Simulation summary

When a sheet of ZrS2 is calculated with GLLB-SC, the calculated smallest valence-to-conduction band gap at the same k-point is 3.072 eV.